DFT results

With HSE, we obtain for the (C$_\text{i}$–H$_\text{i}$) defect complex in 4H-carborundum (4H polytype, charge 0, spin 1/2, about Cs symmetry, nucleus: C with 4 Si at 1.85 to 1.91 Å, 2.75 Å from the atom with the most spin, mean of 2 alike) an isotropic ¹³C hyperfine coupling a of 29.5 MHz, an axial ¹³C hyperfine coupling b (A∥ = a + 2b) of 2.91 MHz, a net spin on the atom (in its Voronoi cell) of 0.029 electrons, a net s spin on the atom (in its PAW sphere) of 0.004 electrons and a net p spin on the atom (in its PAW sphere) of 0.013 electrons.